Simulation summary

[HSE06 on r²SCAN geometries] amorphous InGaZnO4 quenched at 3 K/ps, O atom (bonded to 1 In and 2 Zn; 3.59 Å from the defect) at an O vacancy holding one H (charge +1; as H on metal; the missing O was bonded to 1 In, 1 Ga and 2 Zn; nearest metals Zn at 1.8 Å, In at 2.2 Å, Zn at 2.3 Å, Zn at 3.0 Å and Ga at 3.1 Å) (remark: such values missed their lab check; a learned potential made the glass): C_Q (e²qQ/h) of ¹⁷O = 3.51 MHz
[DFT (PBEsol)] coherent rutile TiO2/SiO2 multilayer with periodic (001) stacking, C2/m phase, 5/1 cation-layer periodicity, no external stress, ideal rutile frame with a ≤ b (remark: the same calculation in PBEsol on the r2SCAN+rVV10 structure missed its lab check): electronic dielectric constant along a = 6.48, electronic dielectric constant ε_∞ along b = 6.48, ε_∞ (E ∥ c) = 7.80
[r²SCAN+rVV10] SiH2Cl2 adsorbed on bare α-Al2O3(0001), coverage 0.73 per nm², intact (remark: at best metastable, as a reacted form is lower in r2SCAN+rVV10): d_min(Cl_ads-Al_surf) = 2.49 Å, largest change in Si–Cl bond distance upon adsorption = 0.064 Å, largest change in Si–H bond distance upon adsorption = -0.011 Å
[r²SCAN on r²SCAN+rVV10 geometries] clean Ir(111) surface, Cl atom (in Cl3Si; bonded to Si; one of 2 alike) of reacted Si2Cl6 (split into Cl2Si (on Ir), Cl3Si (on Ir) and Cl (on Ir)), adsorption density 0.98 nm⁻² (remark: other products may be lower): Bader charge on Cl in the ground state = -0.74 e, Q_Bader of Cl (final state, incl. core-hole charge) = -0.04 e, gain in QTAIM electron population of the adsorbate due to the core hole (exaggerates the charge transfer) = 0.88
[r²SCAN on HSE06 geometries] ordered Hf0.5Zr0.5O2 (space group Pc), H-F pair (H_i–F_O), polar orthorhombic phase, Hf and Zr in alternate (001) planes, charge +1, spin 1/2, on the O site with 1 Hf and 2 Zr at a mean 2.11 Å, about C1 symmetry, nucleus: O with 2 Hf at 2.14 to 2.18 Å and 2 Zr at 2.14 to 2.18 Å, 2.18 Å from the atom with the most spin (remark: this charge is never the stable one): eQV_zz/h at the ¹⁷O nucleus = -0.87 MHz, atomic spin population (Voronoi partitioning) = 0.079 electrons
[ωB97M-V//ωB97X-D3(BJ)] gas-phase DEA channel WOCl4(OH2) + e⁻ → WOCl4⁻ + H2O (remark: not checked against measurements): thermochemical reaction threshold ΔE(0 K) = -3.21 eV
[rev-vdW-DF2//r²SCAN+rVV10] (111) face of germanium capped with fluorine atoms, reaction H2(g) + F* → H* + HF(g) (exchange with a surface group; the two bonds swap partners) at a surface Ge atom, surface cell area 1.25 nm² (remark: not checked against measurements): precursor-state adsorption energy before reaction (negative = bound) = -0.04 eV, overall reaction energy, from separated reactants to separated products = 0.13 eV
[ωB97M-V//ωB97X-D3(BJ)] gas-phase electron-impact dissociative ionization Ta(NH2)3 + e⁻ → NH2⁺ + Ta(NH2)2 + 2e⁻ (remark: not checked against measurements): thermochemical reaction threshold ΔE(0 K) = 15.37 eV
[scalar-relativistic r²SCAN] an isolated pair of neutral Cu and Br atoms, lowest electronic state found, spin-unrestricted: expectation value of S² at a separation of 0.25 Å = 2.00, expectation value of S² at a separation of 0.3 Å = 0.00, expectation value of S² at a separation of 0.35 Å = 0.00, expectation value of S² at a separation of 0.4 Å = 0.00, expectation value of S² at a separation of 0.45 Å = 6.00, expectation value of S² at a separation of 0.5 Å = 2.01
[DD-r²SCAN] 4H-SiC, H-P pair (H_i–P_Si), hexagonal Si site, spin moment 1 μB in charge state +1 and 0 μB in charge state 0, metastable in charge state +1 (remark: one charge is never the lowest (negative U)): donor level (0/+1) above E_v = 0.80 eV, donor ionization energy (0/+1) = 2.71 eV
[LDA + Kubo-Greenwood on PBEsol geometries] Al3Sc (space group Pm-3m), randomly placed Sc atoms on Al sites, 12.0 per 100 lattice sites, or 16% of the Al sites, atoms at rest, averaged over directions (remark: not checked against measurements): residual (zero-temperature) resistivity = 121 micro-ohm cm, specific residual resistivity of the defects ρ_0/c = 10 μΩ cm per % of sites
[PBEsol on rescaled r²SCAN geometries] PtAl (space group P213), free-standing 1.03 nm thick (110) film, 18-atomic-layer slab, Al-terminated on both sides, unrelaxed spacing of 0.65 Å to the subsurface Al/Pt layer, T = 300 K, transport along [1-10] (remark: not checked against measurements): ballistic conductance per unit width G/W = 5.18 G₀/nm, conductance per unit cross-section in the ballistic limit = 0.389 ×10¹⁵ S/m², ballistic G/A as a fraction of the bulk value = 1.92, ratio of electrical conductivity to that of the bulk for a common constant relaxation time = 1.55